Computed values

Within r2SCAN meta-GGA, ordered PbZr0.5Ti0.5O3 (Pmm2) (+1.5% biaxial strain in the (010) plane, other dimensions held) is found to have an energy relative to the unstrained cell of 3.804 meV/atom and a mean in-plane stress, positive in tension of 3.420 GPa.
A sheet of Sn2SeS3 (+1.5% biaxial strain in its plane) was studied in GGA-PBE, where its energy relative to the unstrained cell equals 4.533 meV/atom and its mean in-plane stress, positive in tension equals 1.152 N/m.